Q: What does transition-state theory on HSE06-D3(BJ)//r²SCAN+rVV10 give for the reaction O-H* + O-HfCl3* → (O)2HfCl2* + HCl (later ligand exchange; following O-H* + HfCl4 → O-HfCl3* + HCl; the grafted Hf is bonded to two O and one OH of the surface) on hydroxylated monoclinic ZrO2(001), with 7.5 bridging OH per nm² (1.07 nm² cell) (remark: r2SCAN+rVV10 missed its lab check on barriers; a lower path may exist; the products lie above the transition state; the saddle may be that of another motion)?
A: The log10 k (k in s⁻¹) at 100 °C is -12.3, the log10 k (k in s⁻¹) at 200 °C is -6.8, the log10 k (k in s⁻¹) at 300 °C is -3.3 and the log10 k (k in s⁻¹) at 400 °C is -0.8.

Q: What does HSE06 give for the point defect Zn_Sn in tetragonal rutile SnO2 (in its lowest form at each charge) (remark: the supercell may bias an open shell's anisotropy; not checked against measurements)?
A: The Fermi level above E_V at which the stable charge state changes between -1 and -2, for a hydrostatic volume change of -1.5% is 1.229 eV, the Fermi level above E_V at which the stable charge state changes between -1 and -2, for a hydrostatic volume change of +1.5% is 1.232 eV, the (-1/-2) charge transition level above the VBM at -2% biaxial strain in the (001) plane is 1.223 eV, the (-1/-2) charge transition level above the VBM at +2% biaxial strain in the (001) plane is 1.244 eV, the Fermi level above E_V at which the stable charge state changes between -1 and -2, at -1% strain under uniaxial stress along [100] is 1.231 eV and the Fermi level above E_V at which the stable charge state changes between -1 and -2, at +1% strain under uniaxial stress along [100] is 1.236 eV.

Q: What does r²SCAN+rVV10 give for the (100) boundary between ferroelectric domains with polarizations 180° apart in tetragonal KNbO3 (at -3% biaxial strain across the polar axis) (remark: not checked against measurements)?
A: The domain wall formation energy per unit area is 42.2 mJ/m², the polarization change across the domain wall is 123.7 μC/cm², the wall-normal expansion is 3 pm and the largest Bloch-like polar displacement in the wall is 0.000 Å.

Q: What does transition-state theory on rev-vdW-DF2//r²SCAN+rVV10 give for the reaction HfCl4 → HfCl3* + Cl* (opening one of the surface's Si-Si bonds) on silicon (100) surface, 2×1 dimer reconstruction, with one chlorine atom on each dimer atom (1.18 nm² cell, gas at 10 Pa) (remark: this method missed its lab check on sticking probabilities; a higher saddle may lie on the way; a lower path may exist; the saddle covers only part of the step; with estimated vibrations)?
A: The log10 of the forward rate constant from the adsorbed state (s⁻¹) at 250 °C is -10.3.

Task: estimate the rev-vdW-DF2 result for NH3 on θ-TaN(0001) capped by one full layer of NH standing in for the next N layer (coverage 1.12 per nm², intact) (remark: not checked against measurements; an idealized termination).
Answer: energy of adsorption, negative when adsorption is favorable -0.19 eV

Task: estimate the B3LYP-D4/C-PCM result for the first transition state in the aqueous cleavage of the Si-O bond of Si(OSiH3)(CH3)2-OSiH3 (a cluster model of a low-k organosilicate) by OH⁻ (3 further explicit waters, etchant at 1 mol/L, associative path; at this point: Si-O forms).
Answer: Si-O bond distance (bond to the leaving group) 1.668 Å, imaginary frequency (absolute value) 98 1/cm, length of the partially formed Si-O bond 2.469 Å and ∠(forming bond, bond to LG) 81 degrees

Q: What does r2SCAN give for a Ga atom (bonded to 4 O at 1.81 to 1.94 Å) in a-InGaZnO4 cooled at a rate of 270 × 10¹² K/s (defect-free, quenched sample 5) (remark: such values missed their lab check; a learned potential made the glass)?
A: The nuclear quadrupole coupling constant C_Q of ⁷¹Ga is -24.4 MHz and the asymmetry η_Q of the quadrupole coupling tensor is 0.85.

Q: What does RPBE give for the point defect C_Si in orthorhombic zirconium silicide ZrSi2 (No. 63) (the 4c Si site whose nearest neighbor is Si at 2.60 Å) (remark: not checked against measurements)?
A: The formation energy relative to the most stable C site in the extreme Zr-rich limit, where a native defect has zero formation energy is 1.20 eV, the formation energy relative to the most stable C site in the extreme Si-rich limit, where a native defect has zero formation energy is 2.42 eV and the relative formation energy of C (most stable site = 0) at chemical potentials midway between the two limits is 1.20 eV.

Q: What does ωB97M-V//r²SCAN+rVV10 give for the reaction In(CH3)3(g) + H* → In(CH3)2* + CH4(g) (exchange with a surface group; the molecule's C atom bonds to the surface group's H atom, and the rest of the molecule stays on the surface) at a surface N atom on H-covered AlN(000-1) surface (H on three top atoms in four, 1.00 nm² cell) (remark: not checked against measurements)?
A: The E_a from the adsorbed state is 1.55 eV, the E_TS − E(separated reactants) is -0.28 eV and the reverse reaction barrier relative to the adsorbed product state is 1.26 eV.

Task: estimate the HSE06-D3(BJ)//r²SCAN+rVV10 result for the reaction [C2H3O2]* + Ru(acac)3 → acac* + [C2H3O2]Ru(acac)2 (Ru(acac)3 = tris(acetylacetonato)ruthenium) at a full inhibitor layer of acetic acid (bound by AcOH + OH* → C2H3O2* + H2O; 3.4 per nm²) on non-crystalline SiO2 with 4.1 surface OH groups per square nanometer (1.45 nm² cell) (remark: not checked against measurements; from a constrained structure, not a true saddle; one patch of a glass that a learned potential made; the slab has a lower form).
Answer: energy of the transition state with respect to the separated reactants 1.31 eV

Q: What does ωB97M-V//PBE0-D3(BJ) give for the gas-phase reaction Ir(acac)(CO)2 → Ir(acac)(CO) + CO (acac: acetylacetonate) (remark: not checked against measurements)?
A: The Δ_rH(298 K) is 273.8 kJ/mol.

Task: estimate the PBEsol result for a rutile cell of 8 TiO2 formula units in which 2 La and 1 W occupy Ti sites (lowest arrangement found, stress-free, space group P1, the ideal rutile cell's axes a ≤ b) (remark: the same calculation in r2SCAN+rVV10 missed its lab check; the rutile cell is partly reconstructed; undoped rutile TiO2 comes out much too soft).
Answer: ω_soft (E ∥ a) 157 1/cm, soft-mode frequency along the b axis 141 1/cm, wavenumber of the soft transverse optical phonon polarised along c 386 1/cm, relative weight of the soft mode in the phonon part of the permittivity (E ∥ a) 0.29, proportion of the ionic dielectric response along b arising from the soft phonon 0.13 and relative weight of the soft mode in the phonon part of the permittivity (E ∥ c) 0.08

Q: What does r²SCAN+rVV10 give for Er-doped polar orthorhombic ZrO2 (Pca2₁) with Er on 6.25% of cation sites and charge-compensating vacancies on 1.56% of O sites ((001) film at +2% biaxial strain, one quasi-random Zr30Er2O63 cell, single domain, axis 1 the long one and 3 along the polarization as counted from fluorite) (remark: not checked against measurements)?
A: The out-of-plane d33,f of a substrate-clamped film is -6.15 pm/V.

Task: estimate the ωB97M-V/SMD//B3LYP-D4 result for the oxidative attack of H2O2 on the Ga–P bond of the GaCl2(H2O)–PH2 cluster model of GaP in water (3 further explicit waters, etchant at 1 mol/L, multistep oxidation) (remark: this method missed its lab check; probably too high, as this functional overestimates saddles with a long O-O bond; includes the metal's uptake of water; the metal may hold too few waters).
Answer: Gibbs energy of the first transition state relative to the separated reactants (P-O forms, O-O breaks and H transfer, 25 °C) 109.0 kJ/mol

Task: estimate the ωB97M-V//PBE0-D3(BJ) result for the gas-phase reaction CrCp2 + HF → CrCpF + CpH (remark: not checked against measurements; a ground state's spin is unsure).
Answer: ΔH_rxn at 298 K 45.9 kJ/mol, ΔG (298 K, 1 bar) 28 kJ/mol, ΔG (500 K, 1 bar) 16 kJ/mol and ΔG (700 K, 1 bar) 4 kJ/mol

Task: estimate the r²SCAN+rVV10 result for a regular Si-O bond near the interface of SiO2 on Si0.5Ge0.5(001) strained to Si (0.6 Å into the Si0.5Ge0.5 from interface 1, total charge 0, reaction: Si-O + H2 → Si-H + H-O) (remark: one path at one site in one model; not checked against measurements).
Answer: barrier height for the reverse reaction 0.67 eV

Task: estimate the ωB97X-D3(BJ) result for gaseous Mo(O2CH)3 (name: tris(formato)molybdenum).
Answer: Hirshfeld charge of the molybdenum atom 0.71 e, Hirshfeld charge on each formato ligand -0.24 e, Hirshfeld spin population on the Mo atom 2.62 and Hirshfeld spin population on each formato ligand 0.13

Task: estimate the transition-state theory on rev-vdW-DF2//r²SCAN+rVV10 result for the reaction RuCp2 → C10H9Ru* + H* (by C-H scission; RuCp2 = bis(cyclopentadienyl)ruthenium) at a full inhibitor layer of butanethiol (bound by BuSH → C4H9S* + ½ H2; 6.1 per nm²), less one molecule per cell, on Cu(111) (clean surface) (1.48 nm² cell, gas at 10 Pa) (remark: not checked against measurements; assumes that the H is carried off; with estimated vibrations).
Answer: log10(r_net / s⁻¹) per site at 150 °C, competing reactions neglected -24.9, log10(r_net / s⁻¹) per site at 250 °C, competing reactions neglected -20.1 and log10(r_net / s⁻¹) per site at 350 °C, competing reactions neglected -16.8

Task: estimate the r²SCAN+rVV10 result for Cl2 on a Ge(100)-(2×1) slab whose dimer atoms each carry one Cl (coverage 0.78 per nm², intact) (remark: at best metastable, as a reacted form is lower in r2SCAN+rVV10).
Answer: energy cost of deforming the surface to its adsorbed geometry 0.01 eV, E_def(adsorbate) 0.00 eV, interaction energy of the strained adsorbate and surface in the distortion/interaction analysis -0.20 eV, nonlocal dispersion contribution to the adsorption energy -0.12 eV, ZPE change on adsorption 0.01 eV and harmonic wavenumber of the highest-frequency adsorbate mode 532 1/cm

Q: What does PBEsol give for Nb-substituted SrTiO3 perovskite (2 Nb replacing Ti, 1 Sr vacancy, 4-f.u. cell) (lowest arrangement found, stress-free, space group C2, pseudocubic axes a ≤ b ≤ c) (remark: not checked against measurements; the cell is polar, so this may be a frozen ferroelectric's response; omits the quantum motion that keeps real SrTiO3 non-polar; includes local shifts around the defects)?
A: The polarization P from ionic displacements and formal charges is 15.0 μC/cm².

Task: estimate the r²SCAN+rVV10 result for a free-standing wurtzite (P6_3mc) ZnO(10-10) slab with 6 cation layers (2×1 cell, with 1 × (O replaced by 2 F) on each face per 34 Å² cell) (remark: not checked against measurements; the k-mesh can miss a band edge).
Answer: mean IE of the two faces 7.12 eV, electron affinity χ (two-surface average) 5.63 eV and computed bandgap energy (counting any surface states) 1.49 eV

Task: estimate the r²SCAN+rVV10 result for a free-standing (100) film of 6 cation layers cut from cubic (fluorite, Fm-3m) CeO2 (bare) (remark: not checked against measurements).
Answer: out-of-plane distance between metal-ion layers 1 and 2, numbered from each free surface and averaged over the two 2.748 Å, out-of-plane distance between metal-ion layers 2 and 3, numbered from each free surface and averaged over the two 2.724 Å and out-of-plane distance between metal-ion layers 3 and 4, numbered from each free surface and averaged over the two 2.719 Å

Q: What does HSE06 give for a near-interface H_i at the GaN(0001)/Al2O3 interface (3.7 Å into the amorphous Al2O3 from interface 1, the Ga face, (0001), of GaN against Al2O3, bonded to 1 O at charge +1, bonded to 2 Al at charge -1) (remark: one site in one model; its depth differs with its charge; this method missed its lab check)?
A: The U_eff (q = 0) is -3.62 eV.

Q: What does ωB97M-V//ωB97X-D3(BJ) give for the gas-phase dissociation TeMeCl⁺ → TeCl + CH3⁺ (remark: not checked against measurements)?
A: The dissociation energy D_0 is 3.63 eV.

Task: estimate the RPBE//r²SCAN+rVV10 result for the etch reaction CuCl2(s) + C2H6(g) → CuCl(C2H5)(g) + HCl(g) of CuCl2 in its bulk form (C2/m) (remark: only r2SCAN+rVV10 has a lab check's verdict).
Answer: overall reaction energy, normalised to the number of atoms removed 1.86 eV

Q: What does r2SCAN give for bcc Mo symmetric tilt Σ9 (221)/[1-10] GB with F solute (substituting on the most compressed Mo site, one solute atom per 0.89 nm²) (remark: this method missed its lab check; the solute relaxes over 1 Å off that site)?
A: The solute segregation energy, referenced to a substitutional site in bulk Mo (negative values favour segregation) is -2.84 eV.

Task: estimate the r²SCAN+rVV10 result for wurtzite ZnO with Li on 8.33% of the cation sites and compensating vacancies on 4.17% of the O sites (stress-free, one quasi-random Zn44Li4O46 cell).
Answer: V per cation 23.47 Å^3, lattice parameter ratio c/a 1.612 and ⟨u⟩ 0.3785

Q: What does optB88-vdW//rev-vdW-DF2 give for the decomposition of the MoCl adsorbate to Mo and Cl adatoms on silicon-terminated Mo3Si(110) (remark: the same calculation in rev-vdW-DF2 missed its lab check)?
A: The barrier height from the adsorbed reactant to the transition state is 0.98 eV.

Q: What does PBE0-D3(BJ)//ωB97X-D3(BJ) give for the gas-phase dissociation ZnMe(hmds) → ZnMe + hmds (hmds: bis(trimethylsilyl)amido) (remark: not checked against measurements)?
A: The bond dissociation energy D_0 is 3.92 eV.

Task: estimate the optB88-vdW on rev-vdW-DF2 geometries result for an ordered monolayer of the thiol C6H6S (R-SH → RS* + ½ H2, R = phenyl) on unfunctionalized TiN(100) (4.48 molecules per nm², 2 per cell) (remark: not checked against measurements).
Answer: energy of reaction per attached molecule starting from the unfunctionalised substrate and the gas (negative if downhill) -1.59 eV

Q: What does HSE06 give for a Ga dangling bond (backed by three N) with Si in place of the Ga near the interface of Al2O3 on Al0.25Ga0.75N(0001) (0.8 Å into the Al0.25Ga0.75N from interface 1, the Ga face, (0001), of Al0.25Ga0.75N against Al2O3) (remark: one site in one model)?
A: The net spin moment, q = +1 is 1 Bohr magnetons, the nearest-neighbour distance of the Si atom (Si–N), q = +1 is 1.791 Å, the intrinsic atomic orbital charge, Si atom, q = +1 is 1.11 e and the largest Hirshfeld atomic magnetic moment, on Si, in charge state +1 is 0.55 Bohr magnetons.

Q: What does r2SCAN give for the point defect Pt_i in beta-Si3N4 (net spin 1 μB at charge +1 and 0 μB at charge 0) (remark: this method missed its lab check)?
A: The (0/+1) CTL above the VBM is 1.22 eV and the donor ionization energy (0/+1) is 3.77 eV.